- the first transition state in the aqueous cleavage of the Si-O bond of Si(OH)2F-OSiH3 (a cluster model of SiO2) by HO2⁻ (keeping its O-O bond), 3 further explicit waters, etchant at 1 mol/L, associative path; at this point: Si-O forms: ωB97M-V/SMD//B3LYP-D4 Wiberg bond order (WBO) of the silicon–oxygen bond to the leaving group 0.69, central Si atomic charge (IAO) 1.94 e, q$_{IAO}$(leaving O) -1.02 e, Wiberg index of the developing Si···O bond 0.22
- the third transition state in the aqueous cleavage of the Si-O bond of Si(OH)2-O in the ring Si(OH)2O(Si(OH)2O)3 (a cluster model of SiO2) by HF with H3O⁺, 3 further explicit waters, etchant at 1 mol/L, its parts already together, associative path; at this point: H transfer: ωB97M-V/SMD//B3LYP-D4 Wiberg bond order (WBO) of the silicon–oxygen bond to the leaving group 0.43, central Si atomic charge (IAO) 1.92 e, q$_{IAO}$(leaving O) -0.94 e
- second transition state for Si–O bond cleavage in the SiO$_{2}$ cluster model SiF$_{3}$-OSiH$_{3}$ by HF and H$_{3}$O⁺ in aqueous solution, 3 further explicit waters, etchant at 1 mol/L, its parts already together, associative path; at this point: H transfer: ωB97M-V/SMD//B3LYP-D4 Wiberg bond order (WBO) of the silicon–oxygen bond to the leaving group 0.49, central Si atomic charge (IAO) 2.08 e, q$_{IAO}$(leaving O) -0.90 e
- third transition state in the aqueous cleavage of the Si-O bond of Si(OSiH3)2(OH)-OSiH3 (a cluster model of SiO2) by H3PO4 with H3O⁺, 3 further explicit waters, etchant at 1 mol/L, its parts already together, associative path; at this point: Si-O breaks: ωB97M-V/SMD//B3LYP-D4 Wiberg bond order (WBO) of the silicon–oxygen bond to the leaving group 0.22, central Si atomic charge (IAO) 1.90 e, q$_{IAO}$(leaving O) -0.86 e
- third transition state in the aqueous cleavage of the Si-O bond of Si(OSiH3)(OH)2-OSiH3 (a cluster model of SiO2) by acetic acid, 3 further explicit waters, etchant at 1 mol/L, associative path; at this point: Si-O breaks: ωB97M-V/SMD//B3LYP-D4 Wiberg bond order (WBO) of the silicon–oxygen bond to the leaving group 0.18, central Si atomic charge (IAO) 1.90 e, q$_{IAO}$(leaving O) -0.87 e
- SiF$_{3}$-OAs(OH)$_{2}$ in water, reactant, before attack at the bond written as a dash: ωB97M-V/SMD//B3LYP-D4 Wiberg bond order (WBO) of the silicon–oxygen bond to the leaving group 0.85, central Si atomic charge (IAO) 2.10 e, q$_{IAO}$(leaving O) -0.98 e, orbital energy of the HOMO -10.450 eV, LUMO energy (may be a diffuse state) 0.777 eV
- first intermediate in the aqueous cleavage of the Si-O bond of Si(OPO(OH)2)(OSiH3)2-OSiH3 (a cluster model of SiO2) by HF with H3O⁺, 3 further explicit waters, etchant at 1 mol/L, its parts already together, associative path; at this point: adduct: ωB97M-V/SMD//B3LYP-D4 Wiberg bond order (WBO) of the silicon–oxygen bond to the leaving group 0.53, central Si atomic charge (IAO) 1.91 e, q$_{IAO}$(leaving O) -0.97 e, WBI of the newly formed Si–F bond 0.45
- second activated complex formed when an aqueous OH⁻ ion cleaves the silicon–oxygen bond of the SiO$_{2}$ model compound Si(OH)$_{3}$-OSi(OH)$_{3}$, 2 further explicit waters, etchant at 1 mol/L, associative path; at this point: Si-O breaks: ωB97M-V/SMD//B3LYP-D4 Wiberg bond order (WBO) of the silicon–oxygen bond to the leaving group 0.25, central Si atomic charge (IAO) 1.89 e, q$_{IAO}$(leaving O) -1.05 e
- the fourth intermediate in the aqueous cleavage of the Si-O bond of SiF3-OSi(OH)3 (a cluster model of SiO2) by F⁻ with NH4⁺, 3 further explicit waters, etchant at 1 mol/L, its parts already together, associative path; at this point: adduct: ωB97M-V/SMD//B3LYP-D4 Wiberg bond order (WBO) of the silicon–oxygen bond to the leaving group 0.31, central Si atomic charge (IAO) 1.98 e, q$_{IAO}$(leaving O) -0.85 e
- first transition state in the aqueous cleavage of the Si-O bond of SiF3-OSi(OH)3 (a cluster model of SiO2) by HO2⁻ (keeping its O-O bond), 3 further explicit waters, etchant at 1 mol/L, associative path; at this point: Si-O forms: ωB97M-V/SMD//B3LYP-D4 Wiberg bond order (WBO) of the silicon–oxygen bond to the leaving group 0.79, central Si atomic charge (IAO) 2.07 e, q$_{IAO}$(leaving O) -1.03 e, Wiberg index of the developing Si···O bond 0.24
- the second transition state in the aqueous cleavage of the Si-O bond of Si(OSiH3)2(OH)-OSiH3 (a cluster model of SiO2) by NH3, 3 further explicit waters, etchant at 1 mol/L, associative path; at this point: Si-O forms: ωB97M-V/SMD//B3LYP-D4 Wiberg bond order (WBO) of the silicon–oxygen bond to the leaving group 0.61, central Si atomic charge (IAO) 1.82 e, q$_{IAO}$(leaving O) -1.02 e, Wiberg index of the developing Si···O bond 0.15
- the first intermediate in the aqueous cleavage of the Si-O bond of SiF-O at a corner of the cage Si4O6, whose other corners bear H (a cluster model of SiO2) by H3PO4, 3 further explicit waters, etchant at 1 mol/L, associative path; at this point: adduct: ωB97M-V/SMD//B3LYP-D4 Wiberg bond order (WBO) of the silicon–oxygen bond to the leaving group 0.51, central Si atomic charge (IAO) 1.91 e, q$_{IAO}$(leaving O) -1.02 e
- SiO$_{2}$ cluster model Si(OH)$_{2}$F-OSiH$_{3}$ at the first transition state of its H$_{3}$PO$_{4}$-facilitated Si–O hydrolysis in water, 3 further explicit waters, etchant at 1 mol/L, associative path; at this point: Si-O forms: ωB97M-V/SMD//B3LYP-D4 Wiberg bond order (WBO) of the silicon–oxygen bond to the leaving group 0.73, central Si atomic charge (IAO) 1.95 e, q$_{IAO}$(leaving O) -1.01 e, Wiberg index of the developing Si···O bond 0.21
- fourth transition state in the aqueous cleavage of the Si-O bond of SiF3-OAs(OH)2 (a cluster model of arsenic-doped oxide) by water, 3 further explicit waters, in pure water, associative path; at this point: Si-O breaks: ωB97M-V/SMD//B3LYP-D4 Wiberg bond order (WBO) of the silicon–oxygen bond to the leaving group 0.15, central Si atomic charge (IAO) 2.07 e, q$_{IAO}$(leaving O) -0.82 e
- second intermediate in the aqueous cleavage of the Si-O bond of Si(OH)F2-OH by HF, 3 further explicit waters, etchant at 1 mol/L, associative path; at this point: adduct: ωB97M-V/SMD//B3LYP-D4 Wiberg bond order (WBO) of the silicon–oxygen bond to the leaving group 0.56, central Si atomic charge (IAO) 2.03 e, q$_{IAO}$(leaving O) -0.73 e
- second transition state in the aqueous cleavage of the Si-O bond of Si(OH)2F-OSi(OH)3 (a cluster model of SiO2) by HF2⁻ with NH4⁺, 3 further explicit waters, etchant at 1 mol/L, its parts already together, associative path; at this point: 2 H transfers: ωB97M-V/SMD//B3LYP-D4 Wiberg bond order (WBO) of the silicon–oxygen bond to the leaving group 0.41, central Si atomic charge (IAO) 1.97 e, q$_{IAO}$(leaving O) -0.92 e